DFT-r2SCAN predicts that orthorhombic Cr3Ir5 in Amm2, orthorhombic has a fractional change in magnetic moment per fractional change in volume of 2.18 and a B of 259 GPa.
DFT-r2SCAN gives orthorhombic NiTiS2 in Pnma, orthorhombic a main component V_zz of the EFG tensor at Ni of -2.09 ×10²¹ V/m², an asymmetry parameter of the electric field gradient at Ni of 0.36, a magnitude of e²qQ/h at the Ni site of 8.18 MHz, a highest zero-field quadrupole resonance frequency of the Ni nuclei of 4.18 MHz, a main component V_zz of the EFG tensor at Ti of -1.08 ×10²¹ V/m² and an asymmetry parameter of the electric field gradient at Ti of 0.74.
DFT-r2SCAN predicts that tetragonal Ti2PdPtCu2Ga2 in P-4m2, tetragonal has an interband contribution to ε_2 at 0.5 eV of 1.8, an interband contribution to ε_2 at 0.75 eV of 4.0, an interband contribution to ε_2 at 1 eV of 42, an interband contribution to ε_2 at 1.25 eV of 45, an interband contribution to ε_2 at 1.5 eV of 28 and an interband contribution to ε_2 at 2 eV of 16.
r2SCAN+U predicts that triclinic PbMnNpO5 in P-1, triclinic has a cell volume per atom of 16 Å3/atom.